DFT results

1. hexagonal zinc selenide, +2% biaxial strain in the (0001) plane: GGA-PBE (remark: doubtful) mean electronic relative permittivity 7.327, long-wavelength refractive index (mean over directions) 2.707 [expt.: unstrained ZnSe (F-43m): electronic permittivity 5.7, refractive index 2.4 (at 2500 nm)]
2. AlInGa2Zn2O8 (space group Pm): LDA calculated smallest direct gap 1.424 eV
3. WSTe (space group Pm): HSE06+D3(BJ) (remark: doubtful: it includes the strain energy of another functional's geometry) energy relative to the R3m order with 40% unlike pairs -39.89 meV/atom
4. Cs5Sr2As3 (space group I4/mmm): GGA-PBE volume 43.4 Å³ per atom
5. NbWS2Se2, sheet, +1.6% biaxial strain in its plane: revPBE (remark: doubtful) work function 5.38 eV
6. AgNbS3 (space group R3c), +3.6% uniaxial strain along [1-100]: GGA-PBEsol mean transverse strain -1.435 %
7. bismuth telluride (Bi2Te3), 2D sheet, +2.25% biaxial strain in its plane: LDA electron affinity 4.95 eV
8. V2CN (space group P4/mmm): PET-OMat-S (machine-learned potential) lowest optical phonon at the zone centre (negative if imaginary) 93.32 cm⁻¹
9. Y3Mn8B6 (space group Fmmm): GGA-PBE formation energy -0.33 eV per atom
10. sodium molybdate (Na2MoO4) (space group Fd-3m), +2% biaxial strain in the (001) plane, other dimensions held: r²SCAN energy relative to the unstrained cell 4.442 meV/atom, mean in-plane stress, positive in tension 2.500 GPa
11. elpasolite-type Rb2NaAlF6: PBE+D3(BJ) calculated band gap 7.28 eV
12. Ni2AgCu3 (space group Pm), -1.2% biaxial strain in the (001) plane: GGA-PBEsol calculated band gap 0.00 eV